Simulation summary

At the r2SCAN level, 2H-NaTaS2 shows a shallow-donor binding energy in the hydrogenic effective-mass approximation of 59.0 meV, an effective Bohr radius of a hydrogenic donor of 10.7 angstrom and an ε_static (point-charge screening) of 11.3.
According to r2SCAN, SrTiV2O8 [C2/m] has a shallow-donor binding energy in the hydrogenic effective-mass approximation of 102.7 meV, an effective Bohr radius of a hydrogenic donor of 3.8 angstrom and an ε_static (point-charge screening) of 19.9.
According to r2SCAN, ZrRhSb [F-43m] has a shallow-donor binding energy in the hydrogenic effective-mass approximation of 53.1 meV, an effective Bohr radius of a hydrogenic donor of 6.22 angstrom and an ε_static (point-charge screening) of 21.7.
According to r2SCAN, PbGa2O5 [Cmcm] has a shallow-donor binding energy in the hydrogenic effective-mass approximation of 7.9 meV, an effective Bohr radius of a hydrogenic donor of 42.0 angstrom and an ε_static (point-charge screening) of 23.0.
At the r2SCAN+rVV10 level, alpha-Mg3As2 shows a shallow-donor binding energy in the hydrogenic effective-mass approximation of 35.5 meV, an effective Bohr radius of a hydrogenic donor of 17.5 angstrom and an ε_static (point-charge screening) of 11.5.
According to r2SCAN, SrWN3 [P1] has a shallow-donor binding energy in the hydrogenic effective-mass approximation of 129.7 meV, an effective Bohr radius of a hydrogenic donor of 3.34 angstrom and an ε_static (point-charge screening) of 16.2.
According to r2SCAN, ordered BeSn0.5Si0.5P2 [I-4] has a shallow-donor binding energy in the hydrogenic effective-mass approximation of 41.2 meV, an effective Bohr radius of a hydrogenic donor of 15.8 angstrom and an ε_static (point-charge screening) of 11.0.
At the r2SCAN+rVV10 level, ordered Mg0.75Hg0.25S [P-43m] shows a shallow-donor binding energy in the hydrogenic effective-mass approximation of 51.9 meV, an effective Bohr radius of a hydrogenic donor of 16.7 angstrom and an ε_static (point-charge screening) of 8.4.
According to r2SCAN+rVV10, K2ZnSe2 [Ibam] has a shallow-donor binding energy in the hydrogenic effective-mass approximation of 76.2 meV, an effective Bohr radius of a hydrogenic donor of 12.9 angstrom and an ε_static (point-charge screening) of 7.6.
At the r2SCAN level, chalcopyrite AgAlS2 shows a shallow-donor binding energy in the hydrogenic effective-mass approximation of 62.6 meV, an effective Bohr radius of a hydrogenic donor of 15.2 angstrom and an ε_static (point-charge screening) of 7.6.
According to r2SCAN, BaGeO3 [P212121] has a shallow-donor binding energy in the hydrogenic effective-mass approximation of 81.0 meV, an effective Bohr radius of a hydrogenic donor of 8.7 angstrom and an ε_static (point-charge screening) of 11.0.
At the r2SCAN level, KBaAsO4 [Pnma] shows a shallow-donor binding energy in the hydrogenic effective-mass approximation of 94.6 meV, an effective Bohr radius of a hydrogenic donor of 7.6 angstrom and an ε_static (point-charge screening) of 11.1.
According to r2SCAN, BaGaF5 [P2_12_12_1] has a shallow-donor binding energy in the hydrogenic effective-mass approximation of 212.4 meV, an effective Bohr radius of a hydrogenic donor of 4.6 angstrom and an ε_static (point-charge screening) of 9.0.
According to r2SCAN+rVV10, ordered ZnTe0.2Se0.8 [I-4] has a shallow-donor binding energy in the hydrogenic effective-mass approximation of 18.7 meV, an effective Bohr radius of a hydrogenic donor of 39.9 angstrom and an ε_static (point-charge screening) of 9.6.
At the r2SCAN level, ordered MgGe0.5Si0.5N2 [Pmn2_1] shows a shallow-donor binding energy in the hydrogenic effective-mass approximation of 68.4 meV, an effective Bohr radius of a hydrogenic donor of 12.4 angstrom and an ε_static (point-charge screening) of 8.4.
At the r2SCAN+rVV10 level, CaGaAlSe4 [Ama2] shows a shallow-donor binding energy in the hydrogenic effective-mass approximation of 61.6 meV, an effective Bohr radius of a hydrogenic donor of 10.8 angstrom and an ε_static (point-charge screening) of 11.0.
At the r2SCAN+rVV10 level, SrIn2Se4 [Fddd] shows a shallow-donor binding energy in the hydrogenic effective-mass approximation of 31.9 meV, an effective Bohr radius of a hydrogenic donor of 21.3 angstrom and an ε_static (point-charge screening) of 10.6.
According to r2SCAN+rVV10, ZnBe3Te4 [P-43m] has a shallow-donor binding energy in the hydrogenic effective-mass approximation of 60.4 meV, an effective Bohr radius of a hydrogenic donor of 13.6 angstrom and an ε_static (point-charge screening) of 8.8.
According to r2SCAN, beta-NaFeO2-type LiGaS2 has a shallow-donor binding energy in the hydrogenic effective-mass approximation of 121.3 meV, an effective Bohr radius of a hydrogenic donor of 8.3 angstrom and an ε_static (point-charge screening) of 7.3.
According to r2SCAN, Ca5Ga2As6 [Pbam] has a shallow-donor binding energy in the hydrogenic effective-mass approximation of 15.2 meV, an effective Bohr radius of a hydrogenic donor of 26.0 angstrom and an ε_static (point-charge screening) of 17.9.
At the r2SCAN level, LiSc(SeO4)2 [I-4] shows a shallow-donor binding energy in the hydrogenic effective-mass approximation of 105.21 meV, an effective Bohr radius of a hydrogenic donor of 4.1 angstrom and an ε_static (point-charge screening) of 18.0.
At the r2SCAN level, Sr2MgWO6 [I4/m] shows a shallow-donor binding energy in the hydrogenic effective-mass approximation of 107.4 meV, an effective Bohr radius of a hydrogenic donor of 3.4 angstrom and an ε_static (point-charge screening) of 20.7.
According to r2SCAN+rVV10, Si3As4 [P-43m] has a shallow-donor binding energy in the hydrogenic effective-mass approximation of 23.2 meV, an effective Bohr radius of a hydrogenic donor of 20.9 angstrom and an ε_static (point-charge screening) of 14.6.
At the r2SCAN+rVV10 level, Ca4CdSe5 [R3m] shows a shallow-donor binding energy in the hydrogenic effective-mass approximation of 108.9 meV, an effective Bohr radius of a hydrogenic donor of 9.6 angstrom and an ε_static (point-charge screening) of 6.8.
According to r2SCAN+rVV10, In2GeI8 [C2/m] has a shallow-donor binding energy in the hydrogenic effective-mass approximation of 102.56 meV, an effective Bohr radius of a hydrogenic donor of 8.2 angstrom and an ε_static (point-charge screening) of 8.8.
At the r2SCAN level, Bi4Te5S [R-3m] shows a shallow-donor binding energy in the hydrogenic effective-mass approximation of 1.3 meV, an effective Bohr radius of a hydrogenic donor of 107.6 angstrom and an ε_static (point-charge screening) of 55.7.
According to r2SCAN, chalcopyrite ZnSiP2 [I-42d] has a shallow-donor binding energy in the hydrogenic effective-mass approximation of 45.3 meV, an effective Bohr radius of a hydrogenic donor of 13.8 angstrom and an ε_static (point-charge screening) of 11.2.
According to r2SCAN, Ba3In2O6 [I4/mmm] has a shallow-donor binding energy in the hydrogenic effective-mass approximation of 16.1 meV, an effective Bohr radius of a hydrogenic donor of 20.1 angstrom and an ε_static (point-charge screening) of 22.1.
According to r2SCAN, ordered Ge0.125Si0.875O2 [Immm] has a shallow-donor binding energy in the hydrogenic effective-mass approximation of 86.3 meV, an effective Bohr radius of a hydrogenic donor of 7.5 angstrom and an ε_static (point-charge screening) of 11.0.
According to r2SCAN, stannite-type Cu2ZnGeS4 has a shallow-donor binding energy in the hydrogenic effective-mass approximation of 23.1 meV, an effective Bohr radius of a hydrogenic donor of 29.9 angstrom and an ε_static (point-charge screening) of 10.4.
At the r2SCAN+rVV10 level, stannite Ag2ZnSnS4 shows a shallow-donor binding energy in the hydrogenic effective-mass approximation of 22.2 meV, an effective Bohr radius of a hydrogenic donor of 33.7 angstrom and an ε_static (point-charge screening) of 9.6.
At the r2SCAN level, LaInS3 [Pnma] shows a shallow-donor binding energy in the hydrogenic effective-mass approximation of 17.6 meV, an effective Bohr radius of a hydrogenic donor of 16.7 angstrom and an ε_static (point-charge screening) of 24.1.